Calculated properties

A Si dangling bond (backed by three Si, a model of the Pb1 centre) near the interface of SiO2 on Si(001) (0.7 Å into the Si from interface 2) was studied in HISS (remark: one site in one model; one charge is only metastable; the same calculation in HSE06 failed its lab check), where its E(+1/0) − EV, with EV of Si equals -0.06 eV. Within TASK, O interstitial close to the Si(001)/Si₄O₅N₂ interface (5.0 Å into the amorphous Si4O5N2 from interface 2, bonded to 1 N + 1 Si at charge 0, bonded to 2 Si at charge -2) (remark: one site in one model; its depth differs with its charge; the same calculation in HSE06 missed its lab check) is found to have an E(0/-2) − EV, with EV of Si of 0.13 eV.